DFT results

[PBEsol] Sc2AuAlGe2 (space group Pmm2): length of lattice vector a = 3.208 angstrom, cell length b = 4.364 angstrom, c-axis length = 7.542 angstrom, ρ = 7.220 g/cm3, avg. NN distance rNN = 2.647 angstrom
[PBE] Mg2GeSiO6 (space group R3), R3 order with 75% unlike pairs: length of lattice vector a = 4.977 angstrom, c-axis length = 13.20 angstrom, ρ = 4.315 g/cm3, avg. NN distance rNN = 1.869 angstrom
[rev-vdW-DF2] WMoTe4 (space group Cm), -0.8% uniaxial strain along [010]: length of lattice vector a = 14.32 angstrom, cell length b = 3.513 angstrom, c-axis length = 6.145 angstrom, ρ = 8.583 g/cm3, avg. NN distance rNN = 2.730 angstrom, shortest W–X distance (X in the first shell) = 2.732 angstrom
[PBEsol] IrTiSi4 (space group R-3m), at 2 GPa: length of lattice vector a = 3.689 angstrom, c-axis length = 23.46 angstrom, ρ = 6.352 g/cm3, avg. NN distance rNN = 2.473 angstrom, mean bond length between the Ti site and its 8 nearest neighbours = 2.608 angstrom